Calculated properties

compound  symmetry  functional  E$_{form}$ of a 5 nm particle from MLFF-relaxed slabs not re-relaxed in DFT [eV/atom]
Zn5TeS6  P42/mmc  r2SCAN+rVV10, with faces that a learned potential relaxed and DFT didn't  -0.702